CaMg2H6 in P4/mmm by r2SCAN → electron effective mass 0.51 m_0